Computed values

gaseous Nb(SH), name: (sulfanyl)niobium; binary-encounter-Bethe (BEB) theory on G0W0 levels//ωB97X-D3(BJ) (remark: not checked against measurements); electron-impact total ionization cross section (TICS) at 50 eV 12.2 Å²; electron-impact total ionization cross section (TICS) at 70 eV 12.0 Å²; electron-impact total ionization cross section (TICS) at 100 eV 11.1 Å²; electron-impact total ionization cross section (TICS) at 200 eV 8.21 Å²; electron-impact total ionization cross section (TICS) at 500 eV 4.60 Å²; electron-impact total ionization cross section (TICS) at 1000 eV 2.73 Å²
Hf (P6₃/mmc, #194), Ru solute atom at an Hf lattice site near the I2 SF on (0001); PBEsol on r2SCAN geometries (remark: not checked against measurements; a lower structure may be missing); E_seg at the site nearest the fault plane, negative for binding 0.048 eV; segregation energy at the lowest-energy site near the fault (negative = bound) -0.170 eV
wurtzite AlN (P6₃mc, #186), Zr_Al–Zr_Al center, charge +1, spin 1/2, about Cs symmetry, nucleus: Al with 4 N at 1.88 to 1.89 Å, 3.19 Å from the atom with the most spin, mean of 2 alike; DD-PBE0 on HSE06 geometries (remark: the isotropic part lacks core polarization); isotropic component of the aluminum-27 hyperfine interaction 11.4 MHz; axial part b of the aluminum-27 hyperfine interaction (A∥ = A_iso + 2b) 0.66 MHz
W (Im3̄m, #229), ordered alloy with zirconium at a site fraction x = 1/16 on the tungsten sublattice, W₁₅Zr (Pm-3m), neutral cell, [100] uniaxial tension with lateral and shear stresses relaxed; r²SCAN (remark: not checked against measurements; earlier instabilities weren't tested); ideal tensile strength (first maximum of the true stress) 30.9 GPa; nominal tensile strain at the stress maximum 15 %; relative change in ideal tensile strength (ITS) compared with the undoped material -4.4 %
TiN(111), with a full layer of O in the places of the next N, and H on one O in three, Si atom (in Cl5Si2; bonded to 3 Cl and Si) of the adsorbed product of the step O-H* + Si2Cl6 → O-Si(SiCl3)Cl2* + HCl (SiCl3 = trichlorosilyl), coverage 1.08 per nm²; r2SCAN+rVV10 (remark: an idealized termination; the product may have lower forms); r(Si-Cl) 2.05 angstrom; Si-Si bond distance 2.36 angstrom; vertical position with respect to the top non-H surface atom prior to adsorption 3.0 angstrom
V_O near the interfaces of SiO₂ on polar-terminated Al₀.₂₅Ga₀.₇₅N, interface 2 between Al₀.₂₅Ga₀.₇₅N (N face, (0001̄)) and amorphous SiO₂, 1.4 Å into the SiO₂, 2 Si nearest neighbours; r²SCAN (remark: one site in one model; shallow levels aren't counted); equilibrium trap charge state with the Fermi level at E_v of Al₀.₂₅Ga₀.₇₅N 2 e; stable defect charge state at E_F = E_C of Al₀.₂₅Ga₀.₇₅N 0.00 e
wurtzite GaN (P63mc), Mn on Ga's site next to S on N's site, in its lowest form at each charge; DD-r2SCAN (remark: not checked against measurements); lowest eigenvalue of the elastic dipole tensor in charge state 0 (positive for lattice expansion) 18.3 eV; intermediate eigenvalue of the elastic dipole tensor in charge state 0 (positive for lattice expansion) 21.0 eV; largest principal value of the elastic dipole tensor in charge state 0 (positive for lattice expansion) 21.5 eV
4H-SiC, Ti_Si–Nᵢ center, 4H, q = +2, Cs symmetry; r²SCAN; N-C bond distance at the defect site 1.263 angstrom; net spin magnetic moment 1 μB
magnesium cadmium telluride (Mg₃CdTe₄) (P4̄3m, #215), B_Te, ordered alloy; DD-RSH-CAM (remark: a further charge may be stable); lower end of the stable charge-state range -2 e
In-Zn-O in the amorphous phase (In:Zn at. ratio 1:3), O atom (bonded to 2 In and 2 Zn; 3.14 Å from the defect) at an O vacancy holding two H (charge +2; as one H on metal and a hydroxyl; the missing O was bonded to 3 In and 1 Zn; nearest metals Zn at 1.7 Å, In at 2.0 Å, In at 2.6 Å, In at 3.0 Å and In at 3.6 Å); HSE06 on r2SCAN geometries (remark: such values missed their lab check; a learned potential made the glass); C_Q(¹⁷O) 2.69 MHz
wet etching of the Si-C bond of SiF₃-CH=CH₂ by OH⁻ (cluster for a low-k film before or after plasma treatment), 3 extra explicit H2O, [etchant] = 1 M, associative pathway; DLPNO-CCSD(T)/CBS//B3LYP-D4 plus ωB97M-V/SMD solvation (remark: this method missed its lab check); Gibbs energy change ΔG for forming the prereaction complex from the separated reactants at 25 °C 35.5 kJ/mol; Gibbs free energy of the first intermediate (adduct) relative to the separated reactants at 25 °C -57.4 kJ/mol; ΔG of TS2 vs. separated reactants (Si–O formation, 25 °C) -14.7 kJ/mol; G_rel of intermediate 2 (adduct, 25 °C, reference: reactants at infinite separation) -12.2 kJ/mol; free energy of transition state 3 relative to the isolated reactants, Si-C rupture and H transfer, 25 °C 81.2 kJ/mol; free energy of the product complex with respect to the isolated reactants at 25 °C -153.7 kJ/mol
Ru (P63/mmc), ordered alloy with Ir on 1 of 16 Ru sites, neutral Ru15Ir cell of symmetry P-6m2, in tension along [0001], other stresses relaxed; r²SCAN; d(Ru–Ru) (most elongated Ru–Ru bond, tensile strain ε = 0%) 2.651 angstrom; d(Ru–Ru) (most elongated Ru–Ru bond, tensile strain ε = 1%) 2.667 angstrom; d(Ru–Ru) (most elongated Ru–Ru bond, tensile strain ε = 2.5%) 2.692 angstrom; d(Ru–Ru) (most elongated Ru–Ru bond, tensile strain ε = 5%) 2.736 angstrom; d(Ru–Ru) (most elongated Ru–Ru bond, tensile strain ε = 7.5%) 2.782 angstrom; d(Ru–Ru) (most elongated Ru–Ru bond, tensile strain ε = 8.8%) 2.812 angstrom
fluorinated monoclinic HfO2(-111), with 18.3 F per nm², Al atom (bonded to 2 C, and to F of the surface) of intact adsorbed AlMe3, coverage 0.76 per nm²; r2SCAN+rVV10 (remark: the surface is metastable, as it has a lower form; partly dissociated, with a bond stretched by over 18%; at best metastable, as a reacted form is lower; a bond of the surface opens); r(Al-C) 1.93 angstrom; distance from adsorbate Al to the bonded surface F atom 1.82 angstrom; vertical position with respect to the top non-H surface atom prior to adsorption 1.6 angstrom
SiH₃CH₃* on CsCl-structured RuSi(110), Ru/Si-terminated, precovered with 13.4 O nm⁻², 0.97 nm² surface supercell; optB88-vdW//rev-vdW-DF2 (remark: the same calculation in rev-vdW-DF2 missed its lab check on clean surfaces; the surface itself rearranges; the layer rearranges into a lower form than its reference; it may split as it lands; may include a further rebuilding of the surface); adsorption energy E_ads (negative = bound) -0.39 eV
amorphous phase of In-Ga-Zn-O with 1:4:1 cation stoichiometry, In atom (bonded to 6 O; 3.46 Å from the defect) at interstitial H (charge -1; as a hydroxyl; nearest metals Ga at 2.3 Å, Ga at 2.5 Å, Ga at 2.5 Å, Ga at 2.9 Å and In at 3.3 Å); r²SCAN (remark: not checked against measurements; a learned potential made the glass; metals trap two of the electrons, and in HSE06 such forms are almost never as stable as charge +1; includes a lasting rearrangement of the glass; without the cell's charged background, about 0.2 eV higher per unit of positive charge; with the core hole its sign may differ); initial-state ΔBE(In 1s) vs. the In mean in the defect-free film -0.20 eV; In 1s binding energy shift in the initial-state approximation, relative to the same atom without the defect 0.12 eV
Co_Al substitution at the CSL Σ3 (112)[11̄0] symmetric tilt boundary in Al₃Sc with the L1_2 structure, Al-site substitution at the site of greatest compression, GB area per solute 1.64 nm²; r²SCAN (remark: not checked against measurements); solute binding energy relative to a substitutional site in bulk Al₃Sc, negative if bound -0.21 eV
tetragonal rutile SnO₂, Ir_Sn, charge +1, spin 1, about D2h symmetry, nucleus: O with 1 Ir at 1.97 Å and 2 Sn at 2.09 to 2.12 Å, 1.97 Å from the atom with the most spin, mean of 4 alike; HSE06; isotropic ¹⁷O hyperfine constant A_iso -5.21 MHz; electron–nuclear dipolar coupling constant T for ¹⁷O (A∥ = A_iso + 2T) -9.36 MHz; eQV_zz/h at the ¹⁷O nucleus 5.81 MHz; η_Q 0.77; spin density integrated over the atom's Voronoi cell 0.104 electrons; atomic s spin population ρ_s (PAW sphere) 0.002 electrons
hydroxylated m-ZrO₂(1̄11) at a bridging OH coverage of 4.5 nm⁻², C atom (bonded to 3 H and C; C-C 1.53 Å) of intact adsorbed AlEt3, adsorption density 0.75 nm⁻²; r2SCAN on r2SCAN+rVV10 geometries (remark: a bond of the surface opens); net Bader charge of the carbon atom in the ground state 0.04 e; final-state Bader charge of C, including the core-hole charge -1.11 e; screening electrons gained by the adsorbate with the core hole (Bader count, which overstates charge transfer) 0.11
a shorted capacitor of polar (Pca21) HfO2 (111) between Ru(0001) electrodes, 6 cation planes thick, hcp Ru strained to fit the film, abrupt single-domain model, polarization counted from cubic fluorite, with 1/2 O removed and 1/2 N added for each outermost cation at its top interface, polarized away from the top interface; PBEsol on r2SCAN+rVV10 geometries (remark: not checked against measurements; includes any change in the interface's reconstruction); energy change from the stoichiometric interface (relative to O2 and N2 at 0 K, uncorrected) 2.06 eV per O replaced
amorphous In-Ga oxide (In:Ga = 1:5), H atom (neighbours Ga at 1.67 Å (which has 3 O), Ga at 1.75 Å (3 O); nearest O at 2.66 and 2.69 Å) at an O vacancy holding one H (charge +1; as H on metal; the missing O was bonded to 3 Ga; nearest metals Ga at 1.9 Å, Ga at 2.2 Å, Ga at 2.5 Å, Ga at 3.4 Å and Ga at 3.4 Å); LAK on r2SCAN geometries (remark: such values missed their lab check, which had only other elements; a learned potential made the glass; includes a lasting rearrangement of the glass); ²H quadrupole coupling constant C_Q 0.086 MHz; asymmetry parameter η of the electric field gradient tensor 0.19
the aqueous cleavage of the Si-Si bond of SiH(SiH3)2-SiH3 (a cluster model of silicon) by F⁻, 4 further explicit waters, etchant at 1 mol/L, associative path; LC-ωPBE-D3(BJ)/SMD//B3LYP-D4 (remark: this method missed its lab check; no saddle was found, so a constrained structure stands in for it); free energy of the second transition state (Si–Si bond breaking) with respect to the isolated reactants at 25 °C 126.9 kJ/mol; ΔG(isolated reactants → TS3) at 25 °C with the Si-O bond forming in TS3 127.4 kJ/mol
amorphous SiO2 with 4.1 F per nm², Hf atom (bonded to 4 F, and to 2 O of the surface) of intact adsorbed HfF4, coverage 0.69 per nm²; r2SCAN ΔSCF on r2SCAN+rVV10 geometries (remark: its lab check passed, but had no case like this; one small patch, and a learned potential made the glass; the surface is metastable, as it has a lower form; its calibration, in a metal, may not carry over; less sure for a transition metal in a compound); Hf 4f7/2 core-level binding energy (CLBE, from the surface's pre-adsorption vacuum level, aligned to one measured peak) 23.92 eV
gaseous Co(SiCl3)(CO), name: carbonyl(trichlorosilyl)cobalt; G0W0@ωB97X-D3(BJ)//ωB97X-D3(BJ) (remark: not checked against measurements); BE of occupied level 7 (levels counted from the highest, degeneracies grouped) 11.5 eV; BE of occupied level 8 (levels counted from the highest, degeneracies grouped) 11.5 eV; BE of occupied level 9 (levels counted from the highest, degeneracies grouped) 11.9 eV; BE of occupied level 10 (levels counted from the highest, degeneracies grouped) 12.0 eV; BE of occupied level 11 (levels counted from the highest, degeneracies grouped) 12.9 eV; BE of occupied level 12 (levels counted from the highest, degeneracies grouped) 13.0 eV
amorphous In-Zn oxide (In:Zn = 1:2), Zn atom (bonded to 4 O; 3.38 Å from the defect) at an O vacancy (charge 0; the missing O was bonded to 2 In and 2 Zn; nearest metals Zn at 1.7 Å, In at 2.1 Å, In at 2.1 Å, Zn at 2.7 Å and Zn at 3.3 Å); HSE06 on r2SCAN geometries (remark: such values missed their lab check; a learned potential made the glass; it may ionize in a larger cell); C_Q (e²qQ/h) of ⁶⁷Zn 14.3 MHz
corundum (Al₂O₃), N_O–Zn_Al center, charge -1, spin 1/2, about C1 symmetry, nucleus: Zn with 5 O at 1.94 to 2.19 Å and 1 N at 2.20 Å, part of the defect, 2.2 Å from the atom with the most spin; r2SCAN on HSE06 geometries; eQV_zz/h (⁶⁷Zn) 14.7 MHz; spin density integrated over the atom's Voronoi cell 0.051 electrons
wurtzite AlN co-doped with Mg (8.33% of cation sites) and Ti (8.33% of cation sites), (0001) film under +3% biaxial strain, one quasirandom Al₄₀Mg₄Ti₄N₄₈ supercell, lowest of the unconstrained polarization-reversal paths found, 48 f.u. reversed; r2SCAN+rVV10 (remark: not checked against measurements); polarization switching barrier 66.7 meV per formula unit
thermal ZrF₄/AlI₃/H₂ ALD process for ZrAl₃ on the Al-terminated (110) face of D0₂₃-type ZrAl₃, doses: 10 Pa for 2 s then 100 Pa for 10 s then 100 Pa for 10 s, with 5 s purges; a mean-field microkinetic model on optB88-vdW//rev-vdW-DF2 (worse than guessing on published processes) (remark: this model missed its lab check; saturation is unsure, as dense layers rebuild the surface; etching; that may be false, as this functional puts deposition too far uphill; the amount may depend on the film's assumed reach); net areal density of Al atoms added per cycle at 400 °C -11 atoms/nm²; net areal density of Zr atoms added per cycle at 400 °C -3.8 atoms/nm²
polar orthorhombic Hf₀.₇₅Zr₀.₂₅O₂ (space group 29) with a cation-site Si fraction of 3.12%, zero external stress, one special quasi-random Hf₂₃Zr₈SiO₆₄ cell, domain-wall-free switching with interchange of the spacer and polar layers; LDA (remark: the same calculation in r2SCAN+rVV10 missed its lab check; another path to the same state is lower; real films switch at far lower fields); intrinsic E_c from the steepest slope of the path (forward) 18.1 MV/cm; backward-switching intrinsic E_c, from the steepest gradient of the energy–polarization path 18.2 MV/cm
a-InGaZnO₄ surface at a coverage of 6.9 OH/nm², band of the symmetric N-C stretch of CH2 bonded to C and N (mixed with the C-C stretch of CH3 bonded to C; rock of CH3 bonded to C; the higher in wavenumber of 2 such; one mode per cell) at the reacting site before the step O-SiH2(NEt2)* + H2O → O-SiH2(OH)* + HNEt2 (earlier: SiH2(NEt2)2 binds at O-H and loses NEt2 as HNEt2), 1.2 nm² supercell; PBEsol (remark: not checked against measurements; one small patch, and a learned potential made the glass; rough, from few k-points); integrated IR absorption intensity per cell, summed over both in-plane polarisations 31 km/mol
InAl3As4 (P-43m), Bi on Al's site, an ordered alloy; DD-RSH-CAM; highest stable defect charge state 2 e; lower end of the stable charge-state range 0.00 e
In-Zn-O in the amorphous phase (In:Zn at. ratio 2:1), O atom (bonded to 1 In and 2 Zn; 3.24 Å from the defect) at an O vacancy with one H 4.4 Å away (charge -1; as H on metal; the missing O was bonded to 2 In and 2 Zn; the metals nearest to the vacant site are In at 1.8 Å, In at 2.0 Å, Zn at 2.2 Å, Zn at 3.2 Å and In at 3.5 Å); r²SCAN (remark: such values missed their lab check; a learned potential made the glass; the structure isn't a minimum in HSE06; it may ionize in a larger cell; metals trap two of the electrons, and in HSE06 such forms are almost never as stable as charge +1); C_Q(¹⁷O) 4.82 MHz; asymmetry parameter η of the electric field gradient tensor 0.56
interstitial hydrogen in amorphous indium gallium tin oxide (In:Ga:Sn = 4:1:1), independent structural model 5 with 155 atoms; HSE06 (remark: a learned potential made the glass; not checked against measurements; the RPA puts such levels lower in energy); +1/-1 charge-state transition level measured downward from the CBM (each charge at its preferred site, non-hydride configurations excluded at -1) -1.45 eV; depth of the thermodynamic transition level ε(+1/-1) below the CBM, using the most stable site for each charge -1.14 eV